According to optB88-vdW//r2SCAN+rVV10, the reaction HfCl4 → HfCl3* + Cl* at a full inhibitor layer of dichlorodimethylsilane (bound by SiMe2Cl2 + H* → SiC2H6Cl* + HCl; 3.3 per nm²) on a-HfO2 with an OH site density of 6.7 sites/nm² (1.19 nm² cell) (remark: not checked against measurements; one patch of a glass that a learned potential made) has a reaction energy (from the separated reactants to the adsorbed products) of 0.95 eV.